First-principles data

Compound & Space group & System & Functional & Remark & Result \\
\hline
h-boron nitride & P6$_3$/mmc, hexagonal & interstitial W ($\mathrm{W_{i}}$) & r2SCAN+rVV10 & the spin is unsure; a lower state may be missing & unpaired electrons (charge +3) 3; unpaired electrons (charge +2) 2; unpaired electrons (charge +1) 1; unpaired electrons (charge 0) 0.0; local moment on the W atom (charge +3, in its PAW sphere) 2.46 μB; local moment on the W atom (charge +2, in its PAW sphere) 1.64 μB \\
an adlayer of atomic Br on Si-terminated Mo5Si3(110) & - & 1.01 nm² cell & RPBE//rev-vdW-DF2 & not checked against measurements & mean formation energy per adsorbate (1.0 per nm², against Br2(g)) -1.78 eV; mean formation energy per adsorbate (2.0 per nm², against Br2(g)) -1.75 eV; mean formation energy per adsorbate (3.0 per nm², against Br2(g)) -1.72 eV; mean formation energy per adsorbate (5.0 per nm², against Br2(g)) -1.54 eV; mean formation energy per adsorbate (6.0 per nm², against Br2(g)) -1.48 eV; mean formation energy per adsorbate (7.0 per nm², against Br2(g)) -1.37 eV \\